amorphous In-Ga oxide (In:Ga = 1:2), O atom (bonded to 3 Ga; 3.31 Å from the defect) at an O vacancy holding two H (charge +2; as one H on metal and a hydroxyl; the missing O was bonded to 2 In and 1 Ga; nearest metals Ga at 1.9 Å, In at 2.3 Å, In at 2.4 Å, In at 3.4 Å and Ga at 3.5 Å) by HSE06 on r²SCAN geometries (remark: such values missed their lab check; a learned potential made the glass; includes a lasting rearrangement of the glass) -> quadrupole coupling C_Q of ¹⁷O 6.59 MHz
wurtzite gallium nitride, point defect Sr_Ga, charge +1, spin 1, about Cs symmetry, nucleus: N with 4 Ga at 1.92 to 1.96 Å, 2.84 Å from the atom with the most spin, mean of 2 alike by HSE06 -> isotropic ¹⁴N hyperfine coupling a 2.41 MHz, axial ¹⁴N hyperfine coupling b (A∥ = a + 2b) 1.73 MHz, quadrupole coupling eQVzz/h of ¹⁴N 0.23 MHz, field-gradient asymmetry η 0.49, net spin on the atom (in its Voronoi cell) 0.061 electrons, net s spin on the atom (in its PAW sphere) 0.003 electrons
the reaction Co(iPr-amd)2* → Co(iPr-amd)* + iPr-amd* on Si-terminated CoSi2(111) precovered with 6.1 H per nm², 1.49 nm² cell, iPr-amd: N,N'-diisopropylacetamidinate by RPBE//rev-vdW-DF2 (remark: the barrier may be far too high, as the path may not begin at the reactant's lowest pose; a lower path may have been missed; may be bound too weakly, as this method favours another spin; the reactant is unbound in this method, so this means little) -> activation barrier from the adsorbed reactant 0.90 eV
cubic yttrium oxide, F_O–Ge_Y pair, charge -2, on the Y site with 6 O at 2.25 to 2.33 Å, atom: F with 3 Y at 2.20 to 2.38 Å and 4 O at 2.75 to 2.82 Å, part of the defect by r²SCAN ΔSCF (remark: such values missed their lab check, which had only other elements) -> core-level F 1s binding-energy shift (relative to F on O's site at charge +1) -1.85 eV, initial-state part of the F 1s shift (relative to F on O's site at charge +1) -1.73 eV, final-state (screening) part of the F 1s shift (relative to F on O's site at charge +1) -0.12 eV
polar orthorhombic hafnium oxide (#29), point defect Y_Hf, charge +1, spin 1, about C1 symmetry, nucleus: Y with 7 O at 2.14 to 2.41 Å, part of the defect, 4.63 Å from the atom with the most spin by PBEsol on HSE06 geometries (remark: a lower, rearranged state exists; the defect's images may have set the spin's place; the electron may be partly the host's own) -> net spin on the atom (in its Voronoi cell) 0.003 electrons
hydroxylated α-cristobalite SiO2(101) (single silanols, 4.9 OH/nm²), reaction O-WF5* + tBuOH → O-WF4(OtBu)* + HF (co-reactant's ligand exchange; following O-H* + WF6 → O-WF5* + HF; the grafted W is bonded to one O of the surface), 1.63 nm² supercell by r²SCAN+rVV10 -> length of the new W-O bond in the product 1.80 Å
Ir (iridium) (#225), Ga randomly substituted for Ir, c = 12.0/100 per lattice site by r²SCAN on PBEsol geometries -> rough share of the projected density of states at the Fermi level (on Ir) 98 %, rough share of the projected density of states at the Fermi level (on Ga) 2 %
bare a-Al2O3, C atom (in C5H7O2; bonded to 3 H and C; one of 2 alike) of reacted acetylacetone (enol) (split into C5H7O2 (on Al) and H (on O)), coverage = 0.90/nm2 by r²SCAN ΔSCF on r²SCAN+rVV10 geometries (remark: not checked against measurements; one small patch, and a learned potential made the glass; other products may be lower) -> core-level C 1s binding-energy shift (relative to C bonded to 3 H and C in gaseous Hacac, a mean over 2 such atoms) 0.21 eV, initial-state part of the C 1s shift (relative to C bonded to 3 H and C in gaseous Hacac, a mean over 2 such atoms) 1.05 eV, final-state (screening) part of the C 1s shift (relative to C bonded to 3 H and C in gaseous Hacac, a mean over 2 such atoms) -0.84 eV
SiH3CH3 adsorbed on Si-terminated NbSi2(10-12) precovered with 5.2 I per nm², 1.53 nm² cell by optB88-vdW//rev-vdW-DF2 (remark: the same calculation in rev-vdW-DF2 missed its lab check on clean surfaces; the surface itself rearranges; an adsorbed state may be short-lived; it binds differently on the clean surface) -> change in adsorption energy from the clean surface (positive if weaker) 0.19 eV
unpassivated (110) face of rutile-structured GeO2, ordered monolayer of the amine C4H11N (R-NH2 → RNH2*, R = butyl), grafting density 4.2 molecules/nm², 3 per simulation cell by r²SCAN+rVV10 on rev-vdW-DF2 geometries (remark: not checked against measurements; sensitive to the slab's thickness; not every molecule is bonded to the surface) -> reaction energy per molecule (from the uncoated surface and the gas, negative if favourable) -1.81 eV
complex of substitutional iron on the titanium site and one oxygen vacancy at a (100) 180° domain wall in tetragonal BaTiO3, a and b constrained to the SrTiO3 lattice, +1 charge state, sites at (0.5, 0.5, 0.5) and (0, 0.5, 0.5) in units of the non-polar reference cell, wall area per defect 65 Å² by HSE06 on r²SCAN+rVV10 geometries (remark: not checked against measurements; uncorrected for its images' field, which can attract the wall) -> binding energy to the wall (positive if they attract) 0.045 eV, size of its energy difference between the two domains 0.001 eV
amorphous In-Ga-O with In:Ga = 1:5, O atom (neighbours Ga at 1.86 Å (which has 4 O), Ga at 1.92 Å (5 O), In at 2.12 Å (5 O); 3.59 Å from the defect) at an O vacancy (charge 0; the missing O was bonded to 1 In and 2 Ga; nearest metals Ga at 1.5 Å, In at 1.8 Å, Ga at 2.3 Å, Ga at 3.2 Å and Ga at 3.4 Å) by LAK ΔSCF on r²SCAN geometries (remark: not checked against measurements; a learned potential made the glass) -> core-level O 1s binding-energy shift (relative to its element's mean in the defect-free film) -0.15 eV
product complex of the gas-phase ligand exchange Ti(N(CH3)2)2Cl2 + Al(CH3)3 → Ti(N(CH3)2)(CH3)Cl2 + Al(N(CH3)2)(CH3)2, spin multiplicity 1 by ωB97X-D3(BJ) -> Ti-N distance (bond that the reaction breaks) 2.12 Å, Ti-N Mayer bond order (bond that the reaction breaks) 0.61, Al-C distance (bond that the reaction breaks) 3.83 Å, Al-C Mayer bond order (bond that the reaction breaks) 0.00, Ti-C distance (bond that the reaction forms) 2.02 Å, Ti-C Mayer bond order (bond that the reaction forms) 1.28
NiCl2(10-14) slab with one more NiCl2 unit, reaction Ni* + 2 Cl* + NMe3(g) → NiCl2(NMe3)(g) at the added Ni atom (originally bonded to 4 Cl), 1.44 nm² surface cell by HSE06-D3(BJ)//r²SCAN+rVV10 (remark: not checked against measurements) -> overall reaction energy per atom removed 0.08 eV
ScAl (Pm-3m), dissolved Re, rich limits set by the pure elements or spontaneous vacancies, ignoring other compounds by r2SCAN (remark: this method missed its lab check) -> equilibrium activation energy of diffusion by Al vacancies, from its most stable site (Sc-rich) 3.58 eV, equilibrium activation energy of diffusion by Al vacancies, from its most stable site (Al-rich) 4.56 eV
P occupying a lattice site of Si with additional H near the interface between a film of SiO2 and its Si(001) substrate, depth in Si = 7.8 Å, relative to interface 1 by HISS (remark: one site in one model; a metastable level in HSE06; the passivant doesn't stay bonded at the defect; the same calculation in HSE06 missed its lab check) -> transition level above valence band of Si (+2/+1) 0.54 eV, transition level above valence band of Si (+1/0) 0.42 eV
Ge(100)-(2×1), with one F on each dimer atom, etch step (*Ge)2(*GeF)GeF + H2O(g) → (*Ge)2GeF(OH) + *GeHF (H2O breaking the Ge-Ge dimer bond), 1.28 nm² cell by HSE06-D3(BJ)//r²SCAN+rVV10 (remark: not checked against measurements) -> adsorption energy before reaction (negative if bound) -0.63 eV, reaction energy (from the separated reactants to the product) -0.58 eV
MgAl2O4 (magnesium aluminate) (#227), cleavage along the (100) plane, spinel, cleaved between planes separated by 0.90 Å, O-terminated on one side and Mg-terminated on the other by r2SCAN (remark: not checked against measurements) -> peak traction (in rigid separation) 33.1 GPa, opening at the peak traction 0.45 Å
non-crystalline In–Ga–Zn oxide with [In]:[Ga]:[Zn] = 1:4:1, Ga atom (bonded to 4 O at 1.84 to 1.92 Å), no defects, quench #5 by r2SCAN (remark: such values missed their lab check; a learned potential made the glass) -> quadrupole coupling C_Q of ⁷¹Ga 23.1 MHz, field-gradient asymmetry η 0.53
reaction of Sn(CH3)3F with HF to form Sn(CH3)2F2 and CH4 in the gas phase by ωB97X-D3(BJ) -> Sn-F distance (new bond in the first product) 1.92 Å, Sn-F Mayer bond order (new bond in the first product) 0.80, Hirshfeld charge on the Sn in the first product 0.70 e, H-C distance (new bond in the second product) 1.10 Å, H-C Mayer bond order (new bond in the second product) 1.00
zincite (zinc oxide), point defect Mo_Zn, N↑ − N↓ equivalent to 0 μB at q = +4 and 1 μB at q = +3 by DD-r²SCAN (remark: an unsure charge correction; such values missed their lab check) -> emission width at 0 K (electron capture at charge +4) 0.48 eV
the reaction Rh(acac)(CO)2* → Rh(CH3C(O)CHC(CH2)O)(CO)2* + H* on Rh(211) precovered with 11.2 B per nm², 1.78 nm² cell, acac: acetylacetonate by RPBE//rev-vdW-DF2 (remark: it binds differently on the clean surface) -> energy of the transition state less that on the clean surface, both relative to the gas 0.56 eV
Co (cobalt) (#225), Ti_Co–Ti_Co defect pair, 108 sites, pair separation 4.29 Å, site-to-site distance 4.30 Å, 2 host atoms adjacent to both, ferromagnetic (parallel) spins by RPBE on rescaled r²SCAN geometries (remark: the same calculation in r2SCAN missed its lab check on indium's pairs in Cu and Ag) -> binding energy (positive if they attract) -0.022 eV
homogeneous gas reaction in which Rh(CH2CHCH2)3 and GeH4 swap ligands to yield RhH(CH2CHCH2)2 and GeH3CH2CHCH2 by ωB97M-V//ωB97X-D3(BJ) (remark: not checked against measurements) -> reaction enthalpy at 298 K 36.3 kJ/mol, Gibbs energy of reaction at 100 °C and 1 bar 13.8 kJ/mol, Gibbs energy of reaction at 200 °C and 1 bar 8.1 kJ/mol, Gibbs energy of reaction at 300 °C and 1 bar 2.4 kJ/mol, Gibbs energy of reaction at 400 °C and 1 bar -3.1 kJ/mol
HfZrO4 (Pc), W on Hf's site next to interstitial H, net spin 1 μB at charge +2 and 2 μB at charge +1, in a metastable form at charge +2 by DD-r²SCAN (remark: the pair isn't bound at some charges; the host also self-traps holes; from an extrapolated curve; such barriers missed their lab check, and real ones can be far lower) -> classical capture barrier from the configuration-coordinate curves (hole capture at charge +1) 1.58 eV
non-crystalline In–Ga–Zn oxide with [In]:[Ga]:[Zn] = 3:2:1, In atom (neighbours O at 2.14, 2.14, 2.15, 2.18 and 2.22 Å; nearest metal Ga at 3.03 Å; 2.02 Å from the defect) at an O vacancy (charge +2; the missing O was bonded to 3 In; nearest metals In at 2.0 Å, In at 2.3 Å, In at 2.4 Å, Ga at 3.1 Å and Ga at 3.4 Å) by r2SCAN (remark: such values missed their lab check, which had only other elements; a learned potential made the glass) -> quadrupole coupling C_Q of ¹¹⁵In 231 MHz, field-gradient asymmetry η 0.50
4H-SiC slab with SiO2-covered polar surfaces, O atom (bonded to 1 Si at 1.59 Å and 1 Sb at 1.94 Å with an angle of 142°; bonded to the added Sb; 4.8 Å into the amorphous SiO2 from the interface at the Si face (0001) of 4H-SiC) at a Si dangling bond (backed by three O) with Sb in place of the Si (charge 0; 4.8 Å into the amorphous SiO2 from the interface at the Si face (0001) of 4H-SiC) in a stack by PBEsol ΔSCF on HSE06 geometries (remark: atoms' shifts narrowly missed their lab check; one small model of the interface) -> core-level O 1s binding-energy shift (relative to the same atom without the defect) -0.92 eV, initial-state part of the O 1s shift (relative to the same atom without the defect) -0.30 eV, final-state (screening) part of the O 1s shift (relative to the same atom without the defect) -0.62 eV
C (carbon) (#227), point defect Pd_C, charge +1, spin 1/2, about C3v symmetry, nucleus: C with 4 C at 1.52 to 1.54 Å, 3.64 Å from the atom with the most spin, mean of 3 alike by HSE06 -> isotropic ¹³C hyperfine coupling a 8.73 MHz, axial ¹³C hyperfine coupling b (A∥ = a + 2b) 1.43 MHz, net spin on the atom (in its Voronoi cell) 0.009 electrons, net s spin on the atom (in its PAW sphere) 0.001 electrons, net p spin on the atom (in its PAW sphere) 0.006 electrons
the aqueous conversion of [CeF4(OH)(H2O)2]⁻ (pentagonal bipyramidal, singlet) to [CeF4(OH)]⁻ (trigonal bipyramidal, singlet), balanced by liquid water by LC-ωPBE-D3(BJ)/SMD//B3LYP-D4 with no outer waters (remark: not checked against measurements) -> standard Gibbs energy change at 25 °C -19.4 kJ/mol
anatase (titanium dioxide), point defect Sc_Ti, N↑ − N↓ equivalent to 1 μB at q = 0 and 0 μB at q = -1 by HSE06 (remark: the same atoms are lower as another defect; such values missed their lab check) -> effective phonon energy (charge 0, along the 0/-1 configuration coordinate) 38 meV, relaxation energy (charge -1, from the geometry of charge 0) 1.49 eV, Huang Rhys factor (charge -1, from the geometry of charge 0) 31, effective phonon energy (charge -1, along the 0/-1 configuration coordinate) 43 meV, emission width at 0 K (electron capture at charge 0) 0.63 eV
layered hexagonal (held flat) AlN with Y on 16.7% of the cation sites, with the dopants confined to every second basal plane, stress-free, Al40Y8N48 cell by LDA (remark: not checked against measurements) -> lattice constant a 3.393 Å, lattice constant c 4.315 Å
GaP (gallium phosphide) (#216), substitutional In on the Ga site at a perfect screw dislocation, Burgers vector 1/2⟨110⟩, line along ⟨110⟩, core structure: glide set, reconstructed with a double period, one defect per 15.4 Å of line by dielectric-dependent r²SCAN hybrid on r²SCAN geometries (remark: the same calculation in r2SCAN missed its lab check in Si) -> binding energy to the dislocation (positive if they attract, charge 0) 0.33 eV